First-principles data

Task: estimate the r2SCAN+rVV10 result for the (110) surface of Pb6S5Te (P2/m) (3.7 Å film).
Answer: computed band-gap energy 0.82 eV